Compound & Symmetry & experiment & Theory & Remark & Highest phonon wavenumber at q = 0 (without LO–TO splitting) [cm-1] \\
\hline
scandium indium oxide ScInO3 & C2/m & - & MACE-MPA-0 (machine-learned potential) & without LO-TO splitting & 617 \\
cadmium tungsten molybdenum oxide Cd2WMoO8 & P2 & - & MACE-MPA-0 (machine-learned potential) & without LO-TO splitting & 827 \\
zirconium oxide ZrO2 & Pca21 & ZrO2 (monoclinic, P21/c): highest zone-centre phonon = 757 cm⁻¹ (highest Raman-active mode, Raman spectroscopy) & DFT-r2SCAN & without LO-TO splitting & 724 \\
matlockite-type BaFI & - & - & DFT-PBEsol & without LO-TO splitting & 244 \\